First-principles data

c-indium oxide, Oᵢ, spin-polarized, total moment 0 μB at charge state +2 and 1 μB at charge state +1, not the lowest-energy structure but a metastable one at charge state +2 | HISS (remark: a lower electronic state was found; such values missed their lab check) | relaxation energy (charge +2, from the geometry of charge +1): 2.63 eV
monoclinic hafnium oxide (space group P2₁/c), Rh_Hf, net magnetization 3 μB (q = +2), 2 μB (q = +1) | HISS (remark: the same atoms are lower as another defect; the spin is unsure; a lower electronic state was found; such values missed their lab check) | relaxation energy (charge +2, from the geometry of charge +1): 1.22 eV | Huang Rhys factor (charge +2, from the geometry of charge +1): 37 | effective phonon energy (charge +2, along the +2/+1 configuration coordinate): 28 meV | relaxation energy (charge +1, from the geometry of charge +2): 1.33 eV | Huang Rhys factor (charge +1, from the geometry of charge +2): 38 | effective phonon energy (charge +1, along the +2/+1 configuration coordinate): 30 meV
diamond-cubic germanium (space group Fd3̄m), (Bi_Ge + Va_Ge) complex, net magnetization 1 μB (q = -2), 0 μB (q = -3) | HSE (remark: depends on the cell's size; such values missed their lab check) | relaxation energy (charge -2, from the geometry of charge -3): 0.04 eV | Huang Rhys factor (charge -2, from the geometry of charge -3): 3.3 | effective phonon energy (charge -2, along the -2/-3 configuration coordinate): 11 meV | relaxation energy (charge -3, from the geometry of charge -2): 0.05 eV | Huang Rhys factor (charge -3, from the geometry of charge -2): 3.8 | effective phonon energy (charge -3, along the -2/-3 configuration coordinate): 13 meV
wurtzite gallium nitride, Wᵢ, spin-polarized, total moment 1 μB at charge state +3 and 2 μB at charge state +2, not the lowest-energy structure but a metastable one at charge state +3 | HISS (remark: such values missed their lab check) | relaxation energy (charge +3, from the geometry of charge +2): 0.64 eV | Huang Rhys factor (charge +3, from the geometry of charge +2): 15 | effective phonon energy (charge +3, along the +3/+2 configuration coordinate): 36 meV | relaxation energy (charge +2, from the geometry of charge +3): 0.74 eV | Huang Rhys factor (charge +2, from the geometry of charge +3): 18 | effective phonon energy (charge +2, along the +3/+2 configuration coordinate): 37 meV
α-quartz SiO2 (space group P3221), Sn on Si's site next to a vacancy of O, net spin 1 μB at charge -1 and 0 μB at charge -2 | HISS (remark: the same atoms are lower as another defect; such values missed their lab check) | relaxation energy (charge -1, from the geometry of charge -2): 1.36 eV | Huang Rhys factor (charge -1, from the geometry of charge -2): 50 | effective phonon energy (charge -1, along the -1/-2 configuration coordinate): 22 meV | relaxation energy (charge -2, from the geometry of charge -1): 1.43 eV | Huang Rhys factor (charge -2, from the geometry of charge -1): 48 | effective phonon energy (charge -2, along the -1/-2 configuration coordinate): 24 meV
4H-silicon carbide (space group P6₃mc), Ir_Si, Si_h site, net magnetic moment 1 μB when the charge is 0 and 2 μB when it is -1 | r²SCAN (remark: such values missed their lab check) | relaxation energy (charge 0, from the geometry of charge -1): 0.26 eV | Huang Rhys factor (charge 0, from the geometry of charge -1): 3.5 | effective phonon energy (charge 0, along the 0/-1 configuration coordinate): 63 meV | relaxation energy (charge -1, from the geometry of charge 0): 0.27 eV | Huang Rhys factor (charge -1, from the geometry of charge 0): 3.5 | effective phonon energy (charge -1, along the 0/-1 configuration coordinate): 65 meV
wurtzite aluminum nitride, Ge_N, net magnetization 2 μB (q = +3), 3 μB (q = +2) | HISS (remark: one charge is never the lowest (negative U); a lower electronic state was found; such values missed their lab check) | relaxation energy (charge +3, from the geometry of charge +2): 1.21 eV | relaxation energy (charge +2, from the geometry of charge +3): 2.85 eV
β-gallium oxide (space group C2/m), Pt_Ga, Ga sublattice position coordinated by 6 O atoms, mean separation 2.00 Å, total spin magnetization 0 μB (charge state +1), 1 μB (charge state 0) | r²SCAN (remark: such values missed their lab check) | relaxation energy (charge +1, from the geometry of charge 0): 1.45 eV | Huang Rhys factor (charge +1, from the geometry of charge 0): 26 | effective phonon energy (charge +1, along the +1/0 configuration coordinate): 51 meV | effective phonon energy (charge 0, along the +1/0 configuration coordinate): 39 meV
β-silicon nitride, C_N, N sublattice position coordinated by 3 Si atoms, mean separation 1.73 Å, total spin magnetization 0 μB (charge state +1), 1 μB (charge state 0) | r²SCAN (remark: a lower electronic state was found; such values missed their lab check) | relaxation energy (charge +1, from the geometry of charge 0): 0.77 eV | relaxation energy (charge 0, from the geometry of charge +1): 3.37 eV
zinc blende indium phosphide, Si_P, net magnetization 1 μB (q = 0), 0 μB (q = -1) | HSE (remark: from an extrapolated curve; such values missed their lab check) | relaxation energy (charge 0, from the geometry of charge -1): 0.11 eV | Huang Rhys factor (charge 0, from the geometry of charge -1): 7.4
monoclinic ZrO2 (space group P21/c), Re on Zr's site, net spin 2 μB at charge -1 and 1 μB at charge -2, in a metastable form at charge -2 | HISS (remark: one charge is never the lowest (negative U); a lower electronic state was found; such values missed their lab check) | relaxation energy (charge -1, from the geometry of charge -2): 0.93 eV | Huang Rhys factor (charge -1, from the geometry of charge -2): 21 | effective phonon energy (charge -1, along the -1/-2 configuration coordinate): 36 meV | relaxation energy (charge -2, from the geometry of charge -1): 0.78 eV | Huang Rhys factor (charge -2, from the geometry of charge -1): 19 | effective phonon energy (charge -2, along the -1/-2 configuration coordinate): 33 meV
HfSiO4 (space group I41/amd), vacancy of Si, net spin 1 μB at charge -1 and 2 μB at charge -2, in a metastable form at charge -1 | HSE (remark: may be a broken-symmetry spin state; one charge is never the lowest (negative U); the spin is unsure; such values missed their lab check) | relaxation energy (charge -1, from the geometry of charge -2): 1.31 eV | Huang Rhys factor (charge -1, from the geometry of charge -2): 43 | effective phonon energy (charge -1, along the -1/-2 configuration coordinate): 25 meV | relaxation energy (charge -2, from the geometry of charge -1): 1.30 eV | Huang Rhys factor (charge -2, from the geometry of charge -1): 41 | effective phonon energy (charge -2, along the -1/-2 configuration coordinate): 26 meV